First-principles data

CaY<sub>5</sub> (Cm) by LDA -> density 4.37 g/cm³, energy above competing phases 42 meV/atom, states at Fermi level 1.87 per eV per atom
GdNa2KBr6 (R3) by r²SCAN -> density 3.58 g/cm³, energy above competing phases 15 meV/atom, cohesive energy 3.47 eV/atom
PbTb2I2 (P-3m1) by r2SCAN+rVV10 -> density 7.27 g/cm³, energy above competing phases -30 meV/atom
PdBe<sub>3</sub> (I4/mmm) by r²SCAN -> density 5.64 g/cm³, energy above competing phases 72 meV/atom, cohesive energy 4.18 eV/atom, states at Fermi level 0.20 per eV per atom